Si₃N₄, knocked-on nitrogen atom, beta-Si₃N₄ lattice, 182 atoms, 0 K, site with 3 Si nearest neighbours and on no triad axis, [-0.17 0.03 0.14 1] knock-on at 56° to an outgoing bond vector, extrapolating to pass 1.4 Å from a Si site after 1.0 Å, single run at recoil energy 20.6 eV | HSE06 on r²SCAN geometries (remark: not checked against measurements) | stored energy E_stored of the displacement damage after structural relaxation 9.90 eV
reaction Mo((CH3)3CN)2(N(CH3)2)2* → Mo(CH3C(CH2)(CH3)N)((CH3)3CN)(N(CH3)2)2* + H* on Mo(110) precovered with 2.3 (CH3)3CN per nm², periodic surface cell of 1.75 square nanometres | rev-vdW-DF2 | breaking C-H bond distance at the TS 1.55 Å | rigid-slab imaginary frequency at the first-order saddle point, given as a positive number 1110 cm^-1 | transition-state net Bader charge of the adsorbate -1.47 e | ΔZPE‡ (forward) -0.17 eV
L12-Al₃Sc(111)/C (8.1 nm⁻²)/L12-Al₃Sc(111) stack, stack order bottom → top, close-packed atomic rows parallel, both electrodes aligned | r2SCAN meta-GGA (remark: an idealized interface; a lower structure may exist) | ⟨q_Bader⟩ of interlayer C -3.11 e | smallest distance between an carbon atom and any aluminum atom 1.99 Å | smallest distance between an carbon atom and any scandium atom 2.19 Å
SiH₄* decomposition to SiH₃* and H* on the (0001) face of ruthenium carrying 1.9 acetylacetonate groups per square nanometer, 1.59 nm² cell, acac: acetylacetonate | RPBE//rev-vdW-DF2 (remark: a bond is so stretched that an adsorbate may be little more than its pieces) | reverse reaction barrier with respect to separately adsorbed products 0.33 eV
Sn-substituted Si (Fd-3m, dopant site fraction 3.12%, dopant density 1.5×10²¹ cm⁻³), neutral dopants in a periodic supercell, undoped r2SCAN lattice parameters, without SOC | LAK on r²SCAN geometries (remark: not checked against measurements) | free carriers per dopant in the host bands 0.00
hexagonal InRhY (P6̄2m, no. 189), relaxed using the r2SCAN functional | HSE06 hybrid DFT | specific Sharvin conductance, (0001) plane 0.454 ×10¹⁵ S/m² | specific Sharvin conductance, (101̄0) plane 0.322 ×10¹⁵ S/m² | specific Sharvin conductance, (112̄0) plane 0.327 ×10¹⁵ S/m² | specific Sharvin conductance, (101̄1) plane 0.462 ×10¹⁵ S/m²
short-circuited TiN(111)/Pca2_1-Hf₀.₅Zr₀.₅O₂(001)/TiN(111) heterostructure with each electrode terminated by its Ti plane, 8 cation planes thick, ordered alloy, rock-salt TiN strained to fit the film, abrupt single-domain model, polarization counted from cubic fluorite, polarized from bottom to top, with one O vacancy between cation planes 7 and 8 from the bottom, on a site that is threefold in the bulk, one per 79 Å², neutral cell, planes counted from the interface that the polarization points away from | r²SCAN+rVV10 (remark: not checked against measurements; the film became distorted at an interface) | Fermi-level-referenced band shift from the defect at cation plane 1 0.00 eV | Fermi-level-referenced band shift from the defect at cation plane 2 0.03 eV | Fermi-level-referenced band shift from the defect at cation plane 3 0.05 eV | Fermi-level-referenced band shift from the defect at cation plane 4 0.07 eV | Fermi-level-referenced band shift from the defect at cation plane 5 0.08 eV | Fermi-level-referenced band shift from the defect at cation plane 6 0.08 eV
chlorine interstitial (Cl_i) in a-InGaZnO₄ quenched at a rate of 270 K/ps, at a site where it rests at charge -1 as a chloride ion, with Cl bonded to Zn at 2.47 Å, Zn at 2.52 Å, Ga at 2.53 Å, Fermi level at the conduction band minimum, against ½Cl2 | DD-PBE0 (remark: a learned potential made the glass; not checked against measurements; one site in one model) | E_f (q = -1) -0.95 eV